DFT results

formula	space group	theory	remark	highest phonon wavenumber at q = 0 (without LO–TO splitting) [cm-1]
Ca2SiAl	Cmcm	PET-OMAD-S (machine-learned potential)	without LO-TO splitting	358